Computed values

With PBE, we obtain for YSeH (space group P-6m2) (+1.5% biaxial strain in (0001), no Poisson relaxation) a lowest zone-center optical phonon frequency (negative if imaginary) of 171.5 1/cm, a one-third of the trace of the high-frequency dielectric tensor of 8.739 and an isotropically averaged refractive index n(λ → ∞) of 2.956. Calculations on MgTe (space group P63mc) (+3% axial strain in the [11-20] direction) with PBEsol yield a lowest zone-center optical phonon frequency (negative if imaginary) of 27.96 1/cm and a one-third of the trace of the high-frequency dielectric tensor of 5.600. With MACE-MPA-0 (machine-learned potential), we obtain for Sn2PdCu2Ag3 (space group R3m) a lowest zone-center optical phonon frequency (negative if imaginary) of 27.52 1/cm. Calculations on Sr2SbH (space group P4/mmm) (on the lattice of Sr2SbF) with SevenNet-l3i5 (machine-learned potential) yield a lowest zone-center optical phonon frequency (negative if imaginary) of 49.42 1/cm.